FeTa3S6 (iron tantalum sulfide) [P6_322] by r2SCAN meta-GGA => shear modulus 61 GPa, Young's modulus 149 GPa